DFT results

At the PET-OMat-S (machine-learned potential) level, Al<sub>2</sub>NP [P3m1] (ε<sub>biax</sub> = +1.2% in the (0001) plane) (remark: without LO-TO splitting) shows a highest phonon wavenumber at q = 0 (without LO–TO splitting) of 626 cm^-1.
According to PBEsol, tetragonal lead titanate (remark: without LO-TO splitting) has a highest phonon wavenumber at q = 0 (without LO–TO splitting) of 654 cm^-1. In experiments on PbTiO3 (P4mm), the highest zone-centre phonon is 794 cm⁻¹ (tetragonal, single crystal, A1(LO3) mode, Raman).
At the r²SCAN level, SnBi [I-4m2] (+3.6% biaxial strain in the (100) plane) (remark: without LO-TO splitting) shows a highest phonon wavenumber at q = 0 (without LO–TO splitting) of 82 cm^-1.
At the MACE-MPA-0 (machine-learned potential) level, PbSi<sub>4</sub> [I-4m2] (remark: without LO-TO splitting) shows a highest phonon wavenumber at q = 0 (without LO–TO splitting) of 398 cm^-1.